Computed values

* Sc4NiPd2Ag (R-3m): r2SCAN average QTAIM atomic volume of Sc 11.2 Å^3, average QTAIM atomic volume of Ni 21.7 Å^3, average QTAIM atomic volume of Pd 26.0 Å^3, average QTAIM atomic volume of Ag 24.3 Å^3
* orthorhombic Mo3PtB3 (Cmcm): r2SCAN average QTAIM atomic volume of Mo 12.8 Å^3, average QTAIM atomic volume of Pt 16.5 Å^3, average QTAIM atomic volume of B 7.7 Å^3
* orthorhombic Pa2O2Cl5 (Cmmm): r²SCAN+rVV10 average QTAIM atomic volume of Pa 17.5 Å^3, average QTAIM atomic volume of O 17.3 Å^3, average QTAIM atomic volume of Cl 31.0 Å^3
* hexagonal SrRh2 (P63/mmc): r2SCAN average QTAIM atomic volume of Sr 16.5 Å^3, average QTAIM atomic volume of Rh 20.1 Å^3
* trigonal LiNbO3: r2SCAN average QTAIM atomic volume of Li 3.0 Å^3, average QTAIM atomic volume of Nb 9.1 Å^3, average QTAIM atomic volume of O 13.6 Å^3
* orthorhombic BaCuPu2N4 (Cmcm): r2SCAN average QTAIM atomic volume of Ba 23.3 Å^3, average QTAIM atomic volume of Cu 10.7 Å^3, average QTAIM atomic volume of Pu 16.7 Å^3, average QTAIM atomic volume of N 13.6 Å^3
* triclinic Na2CrTi3(PO4)6 (P1): r²SCAN+U average QTAIM atomic volume of Na 9.2 Å^3, average QTAIM atomic volume of Cr 6.8 Å^3, average QTAIM atomic volume of Ti 6.7 Å^3, average QTAIM atomic volume of P 2.8 Å^3, average QTAIM atomic volume of O 16.0 Å^3
* C9H18ClNO2 (P21): r²SCAN+rVV10 average QTAIM atomic volume of C 7.8 Å^3, average QTAIM atomic volume of H 5.9 Å^3, average QTAIM atomic volume of O 16.0 Å^3, average QTAIM atomic volume of N 12.6 Å^3, average QTAIM atomic volume of Cl 33.9 Å^3
* BaGaGe (P63/mmc): r2SCAN average QTAIM atomic volume of Ba 29.1 Å^3, average QTAIM atomic volume of Ga 24.5 Å^3, average QTAIM atomic volume of Ge 30.0 Å^3
* TiVNi6 (P-6m2): r2SCAN average QTAIM atomic volume of Ti 8.7 Å^3, average QTAIM atomic volume of V 9.3 Å^3, average QTAIM atomic volume of Ni 11.9 Å^3
* orthorhombic Cs2NiWS4 (Fddd): r²SCAN+rVV10 average QTAIM atomic volume of Cs 37.1 Å^3, average QTAIM atomic volume of Ni 13.0 Å^3, average QTAIM atomic volume of W 15.4 Å^3, average QTAIM atomic volume of S 31.2 Å^3
* Nb12PtIn3 (Pmmm): r2SCAN average QTAIM atomic volume of Nb 17.3 Å^3, average QTAIM atomic volume of Pt 23.4 Å^3, average QTAIM atomic volume of In 20.6 Å^3